LDA on r2SCAN+rVV10 geometries predicts that a free-standing (001) film of 6 cation layers cut from polar orthorhombic (Pca21) Hf0.5Zr0.5O2 (polar axis c, Hf and Zr in alternate planes, 1×2 cell, with 2 × (OH⁻ added on the positive face and H⁺ added on the negative face), doped with 1 Ce for Hf per 53 Å² cell, dopants in the outermost cation layer at the polarization's negative face) (remark: the same calculation in r2SCAN+rVV10 missed its lab check) has a segregation energy per Ce atom from the film center, negative if favored of -0.976 eV per Ce.